{"compound": "HCHO on Ru(0001) in the presence of preadsorbed EtCp (1.9 ligands/nm²)", "system": "1.59 nm² of surface per periodic cell", "method": "rev-vdW-DF2", "shortest bond from adsorbate C to surface Ru [Å]": 2.14, "shortest bond from adsorbate O to surface Ru [Å]": 2.15, "longest C-H bond length within the adsorbate [Å]": 1.11, "C-O bond length within the adsorbate [Å]": 1.42}